Simulation summary

formula	space group	case	method	mean outward relaxation of the nearest neighbours around the defect [angstrom]	largest host-atom relaxation distance [angstrom]
Au14AgAl	P4/mmm	neutral Ag-on-Au antisite (site 4 of 5), 32-atom cell	DFT (r2SCAN)	-0.001	0.057